{"compound": "single Mn adatom on uncoated TiC(100)", "method": "r2SCAN+rVV10", "remark": "functionals disagree on its spin", "nearest C neighbor distance at the minimum-energy binding site [Å]": 2.04, "perpendicular height over the clean surface's highest atom, in the most favorable site [Å]": 2.14, "Bader charge in the most favourable adsorption site [e]": 0.51, "abs(μ_spin) on the adatom (Hirshfeld, lowest site) [μ_B]": 5.35}
{"compound": "a single Ge adatom on bare TaC(100)", "method": "r2SCAN+rVV10", "nearest C neighbor distance at the minimum-energy binding site [Å]": 1.98, "perpendicular height over the clean surface's highest atom, in the most favorable site [Å]": 1.82, "Bader charge in the most favourable adsorption site [e]": -0.10, "abs(μ_spin) on the adatom (Hirshfeld, lowest site) [μ_B]": 0.00}